Computed values

With r²SCAN, we obtain for an O atom (bonded to 2 In and 1 Ga; 2.41 Å from the defect) at interstitial H (charge -1; as a hydroxyl; nearest metals In at 2.4 Å, In at 2.7 Å, In at 2.7 Å, In at 2.8 Å and In at 3.0 Å) in amorphous In-Ga-O with In:Ga = 1:2 (remark: not checked against measurements; a learned potential made the glass; it may ionize in a larger cell; metals trap two of the electrons, and in HSE06 such forms are almost never as stable as charge +1; includes a lasting rearrangement of the glass; without the cell's charged background, about 0.2 eV higher per unit of positive charge; with the core hole its sign may differ) an O 1s binding energy shift in the initial-state approximation, relative to the O mean in the pristine film of -0.57 eV and an initial-state contribution to the O 1s binding energy shift, referenced to the same atom with no defect present of -0.19 eV. With r²SCAN, we obtain for interstitial N in a stack of amorphous Al2O3 between Ru(0001) electrodes (1.1 Å from the electrode's outer plane at interface 1, 10.5×10¹³ per cm²) (remark: one site in one model; only its sign was checked against measurements) an electron barrier shift (positive for an increase in effective work function) of -0.02 eV. Calculations on Hf0.5Zr0.5O2 in the tetragonal P42/nmc phase with 6.25% silicon substitution on the cation sublattice (epitaxially strained to the (001) plane of the polar phase at +2% biaxial strain, in its own lowest-energy orientation, single Hf15Zr15Si2O64 SQS) with r2SCAN+rVV10 (remark: the tetragonal cell is distorted, and is tetragonal only on average) yield a V per cation of 34.40 Å³ and an average biaxial film stress σf (compressive negative) of 6.2 GPa. With HSE, we obtain for a S_Ge center in Ge-I (M_tot = 1 μ_B at q = +1, M_tot = 0 μ_B at q = 0) (remark: it has rearranged away from the named sites; one vibration describes it poorly; such barriers missed their lab check, and real ones can be far lower) a ΔEb for hole capture, q = 0 (classical, from potential energy curves along the configuration coordinate) of 0.03 eV. With ωB97M-V//ωB97X-D3(BJ), we obtain for the gas-phase ion-pair formation e⁻ + OsOF4 → OsF4⁻ + O⁺ + e⁻ (remark: not checked against measurements; far from the other functionals) a reaction threshold energy from thermochemistry at 0 K of 14.26 eV. Calculations on Pca2₁ HfO2 with 6.25% Sc on cation sites, compensated by vacancies on 1.56% of O sites ((001)-oriented film, ε = 0% (biaxial), one Hf30Sc2O63 special quasirandom structure, monodomain, x1 along the long cell axis, x3 along P referenced to fluorite) with r²SCAN (remark: not checked against measurements) yield an e33 of -1.13 C/m2, an e31 of -1.61 C/m2, an e32 of -1.34 C/m2, an e15 of -0.26 C/m2 and an e24 of 0.60 C/m2. With transition-state theory with Eckart tunneling on PBE0-D3(BJ)//ωB97X-D3(BJ), we obtain for the homogeneous gas reaction in which AlF3 and SiCl4 swap ligands to yield AlClF2 and SiCl3F (remark: not checked against measurements) a log10 of the high-pressure-limit rate constant (cm³ molecule⁻¹ s⁻¹) at 100 °C of -15.3, a log10 of the high-pressure-limit rate constant (cm³ molecule⁻¹ s⁻¹) at 200 °C of -15.0, a log10 of the high-pressure-limit rate constant (cm³ molecule⁻¹ s⁻¹) at 300 °C of -14.8 and a log10 of the high-pressure-limit rate constant (cm³ molecule⁻¹ s⁻¹) at 400 °C of -14.7. Calculations on Zn on Si's site in beta-Si3N4 (P63/m) (charge -2, no free-carrier scattering, 1e20 defects/cm³, 300 K, relaxation-time approximation) with PBEsol (partly with r2SCAN force constants) + T-matrix and Boltzmann transport (remark: the same calculation in r2SCAN missed its lab check on dopants that give free carriers; the defect's scattering is probably a little low; may not be converged in the phonon mesh; this method makes the pure crystal's conductivity far too high) yield a phonon frequency at 50% thermal conductivity accumulation of 2.6 THz and a phonon mean-free-path threshold below which 50% of heat conduction occurs of 280 nm. With scalar-relativistic r2SCAN, we obtain for an isolated pair of neutral Mn and Rh atoms (lowest electronic state found) a HOMO energy at 1.2 Å of -3.67 eV, a HOMO energy at 1.3 Å of -3.73 eV, a HOMO energy at 1.4 Å of -3.78 eV, a HOMO energy at 1.5 Å of -3.70 eV, a HOMO energy at 1.6 Å of -3.97 eV and a HOMO energy at 1.8 Å of -4.52 eV. With transition-state theory on RPBE-D3(0) on r2SCAN+rVV10 geometries, we obtain for one NO molecule on free-standing nanoporous monolayer h-BN (one six-atom ring removed, 6 rim atoms each terminated by one H) (remark: not checked against measurements; the molecule can also react with the sheet; rough, by a factor of ten or more; no tunnelling) a decadic logarithm of the sheet penetration rate (s⁻¹ per opening, from free gas at 1 bar, 25 °C) of -11.4 and a decadic logarithm of the sheet penetration rate (s⁻¹ per opening, from free gas at 1 bar, 400 °C) of -2.0. With GGA-PBEsol, we obtain for TiO2 (rutile phase, 8-f.u. supercell, 2 Ti replaced with Si) (single quasirandom supercell with Cm symmetry at zero stress, a ≤ b along the ideal rutile axes) (remark: the same calculation in r2SCAN+rVV10 missed its lab check; the cell is polar, so this may be a frozen ferroelectric's response; undoped rutile TiO2 comes out much too soft) a soft-mode wavenumber along a of 18 cm^-1, a soft phonon frequency for polarization along b of 18 cm^-1, a frequency of the c-polarised soft phonon of 195 cm^-1, a ratio of the soft-mode dielectric strength to the ionic permittivity along a of 0.79, a soft-mode dielectric strength normalised to the sum over all polar phonons (E ∥ b) of 0.79 and a soft-mode dielectric strength normalised to the sum over all polar phonons (E ∥ c) of 0.12. With HSE06-D3(BJ)//r2SCAN+rVV10, we obtain for the reaction O-Si(nPr)(OMe)2* + H → O-Si(nPr)(OMe)* + MeOH (ligand's removal by a hydrogen atom; following O-H* + Si(nPr)(OMe)3 → O-Si(nPr)(OMe)2* + MeOH; the grafted Si is bonded to one O of the surface) on α-cristobalite SiO2(101) with 4.9 Q3 silanols (single Si-OH) per nm² (1.63 nm² surface cell) (remark: not checked against measurements) an Ea from the adsorbed state of 1.36 eV, a TS energy vs. separated reactants of 1.34 eV, a reverse activation barrier measured from the adsorbed final state of 0.88 eV and a maximum uphill energy along the full pathway through desorption, from any state to any later one of 1.36 eV.